Calculated properties

We ran HSE12s on CCrNNb (space group R3m, No. 160) and found that its magnetization M is 0.5 μB per atom. We ran GGA-PBEsol on MoSiTi (space group P6̄2m, No. 189) and found that its electronic DOS in a window of about ±0.2 eV centered on the Fermi energy is 0.918 states/eV per atom, its VRH shear modulus G is 84.84 GPa, its polycrystalline Young's modulus (Hill) is 222.7 GPa, its C11 is 324.3 GPa, its C12 is 153.9 GPa and its C13 is 141.0 GPa. When a Cd₃Hg₂S₃Se₂(1 0 0) slab (space group C2, No. 5) (4.7 Å film) is calculated with GGA-PBEsol, the ionisation energy is 5.8 eV. We ran GGA-PBEsol on MoPt₂ (space group Cmcm, No. 63) and found that its electronic DOS in a window of about ±0.4 eV centered on the Fermi energy is 0.579 states/eV per atom. We ran HSE06 hybrid DFT on a Ni₇Zn₃(0 1 0) slab (space group C2/m, No. 12) (5.4 Å film) (remark: doubtful: the cells may be in different spin or electronic states, so their differences needn't come from the stated change) and found that its electronic DOS in a window of about ±0.2 eV centered on the Fermi energy is 0.202 states/eV per atom, its spin polarization near the Fermi level is 16.05 % and its max. atomic spin moment m_s is 1.012 μB. When Cuᵢ× in Br₂Cs₂ORb₂ (space group I4/mmm, No. 139) (35-atom cell, from the pure elements) is calculated with r2SCAN+D3(BJ)-ATM (remark: doubtful: it includes the strain energy of another functional's geometry), the E_form is 2.6 eV. When C₃GaGe₈Sn₆ (space group Cm, No. 8) (close pair) is calculated with HSE06 hybrid DFT (remark: doubtful: it includes the strain energy of another functional's geometry), the E_int of the pair (< 0 for attraction) is 0.025 eV. We ran BEEF-vdW on Si substituting for In (site 3 of 3) in In3Ga3P2Sb4 (space group Cm) (1 in 9) (remark: doubtful: it includes the strain energy of another functional's geometry) and found that its ΔE_sub is 0.3 eV. We ran GGA-PBEsol on Sr4SbAsBr2 (space group I-4m2) and found that its VRH shear modulus G is 18.48 GPa, its polycrystalline Young's modulus (Hill) is 45.78 GPa, its highest Γ-point phonon frequency of the simulation cell is 166.1 cm-1, its Sr₂SbBr–Sr₂AsBr mixing energy (I41/amd endmembers as reference) is 7.070 meV per atom, its Poisson's ratio ν_H in the Hill approximation is 0.239 and its speed of sound (longitudinal, polycrystalline) is 3.499 km/s. We ran DFT-LDA on As substituting for Se (site 2 of 3) in Zn6SSe5 (space group Pmm2) (1 in 10) (remark: doubtful: it includes the strain energy of another functional's geometry) and found that its ΔE_sub is 2.0 eV. When IS₂SbSr (space group P2₁/m, No. 11) is calculated with SevenNet-0 (machine-learned potential), the ΔH_f is -1.1 eV/atom. When CCrGaTa (space group P3̄m1, No. 164) is calculated with r2SCAN meta-GGA, the lattice parameter a is 3.006 Å and the c is 12.89 Å. We ran r2SCAN meta-GGA on Zr4RuRh3 (space group Amm2) and found that its ΔH_f is -0.8 eV/atom. We ran r2SCAN meta-GGA on Ge_P in ADP (H₆NO₄P) (space group I4̄2d, No. 122) (1 in 4) (remark: doubtful: the cell's symmetry or starting geometry may have kept it from a lower structure) and found that its max. atomic spin moment m_s is 0.210 μB. When v_O× (1-fold site) in NiO₈Re₂ (space group P3̄m1, No. 164) (33-atom cell) is calculated with r2SCAN+rVV10, the average outward displacement of the defect's nearest neighbors is 0.279 Å and the displacement d_max of the most displaced host atom is 0.279 Å. When AsAuHLa (space group P3m1, No. 156) is calculated with PET-OMat-S+D3(BJ) (machine-learned potential), the C44 is 54.62 GPa, the Poisson's ratio ν_H in the Hill approximation is 0.286, the speed of sound (longitudinal, polycrystalline) is 3.907 km/s, the polycrystalline transverse sound velocity is 2.140 km/s and the Debye temperature from elastic constants is 270.2 K. We ran r2SCAN meta-GGA on a film, in (001) orientation, of ScSiTi (about 7 Å thick (on the ordered crystal's own axes), with Y for the outermost Sc) and found that its calculated bandgap is 0.0 eV. When Ga_Ge in GeMn₂ (space group P6₃/mmc, No. 194) (1 in 12) is calculated with HSE12s, the electronic DOS in a window of about ±0.4 eV centered on the Fermi energy is 0.398 states/eV per atom, the spin polarization near the Fermi level is -49.78 %, the cell spin magnetic moment is 84.04 μB and the max. atomic spin moment m_s is 3.751 μB. We ran HSE06 hybrid DFT on a Rh₃ScY₂(0 1 0) slab (space group Cmmm, No. 65) (14.1 Å film) (remark: doubtful: it includes the strain energy of another functional's geometry) and found that its surface energy per unit area is 1.3 J/m². We ran TASK on the (10-10) surface of Hf6GaBi2 (space group P-62m) (6.6 Å film) and found that its calculated bandgap is 0.0 eV. We ran r2SCAN meta-GGA on Fe_Cu in CdCu₂SnTe₄ (space group I4̄2m, No. 121) (1 in 8) and found that its lattice parameter a is 6.266 Å, its c is 12.40 Å, its average bond length at the dopant site (4 nearest neighbors) is 2.618 Å and its relative change in volume per atom is 0.644 %. When an Al₂Sc₃Zn₄(0 0 1) slab (space group C2/m, No. 12) (14.5 Å film) is calculated with HSE03, the workfunction is 3.7 eV. We ran GGA-PBEsol on a film, in (001) orientation, of LaPd₄Sn₆ (about 10 Å thick (on the ordered crystal's own axes), with Ge for the outermost Sn) (remark: doubtful) and found that its electronic DOS in a window of about ±0.2 eV centered on the Fermi energy is 0.381 states/eV per atom. When a Ga₂PoSe₄(1 0 0) slab (space group I4/m, No. 87) (11.3 Å film) is calculated with GGA-PBEsol, the surface energy per unit area is 0.3 J/m². We ran DFT-LDA on the (100) surface of Ta3Mo (space group Pmma) (9.2 Å film) (remark: doubtful: it includes the strain energy of another functional's geometry) and found that its surface energy per unit area is 2.8 J/m². When a film, in (110) orientation, of CdSb₂Si (about 9 Å thick (on the ordered crystal's own axes), with As for the outermost Sb) is calculated with HSE06 hybrid DFT, the CBM depth below vacuum is 4.3 eV. We ran HSE06 hybrid DFT on a Ge₄Si(0 0 1) slab (space group I4₁/amd, No. 141) (14.0 Å film, hydrogen-capped) and found that its CBM depth below vacuum is 3.4 eV. We ran HSE06 hybrid DFT on Rb4Mg4BiAs3 (space group I4mm) and found that its D_calc is 3.926 g/cm^3, its average nearest-neighbor distance ⟨d_NN⟩ is 3.032 Å, its lattice parameter a is 6.647 Å, its c is 16.71 Å, its average bond length from As to its 4 closest atoms is 2.740 Å and its average bond length from Bi to its 4 closest atoms is 2.954 Å. We ran optB88-vdW on a NSc₂Sn(112̄0) slab (space group R3̄m, No. 166) (6.5 Å film) and found that its calculated bandgap is 0.0 eV. When a Ba₃Ga₂(1 1 0) slab (space group C2/c, No. 15) (12.3 Å film) is calculated with GGA-PBEsol, the surface energy per unit area is 0.4 J/m². When a CuPt₂Zn(1 0 0) slab (space group I4/mmm, No. 139) (7.9 Å film) is calculated with GGA-PBEsol, the surface energy per unit area is 2.0 J/m². When v_W× (site 4 of 4) in TaW (space group P1̄, No. 2) (32-atom cell, W-rich) is calculated with PET-MAD-S 1.6 (machine-learned potential), the E_form is 3.8 eV.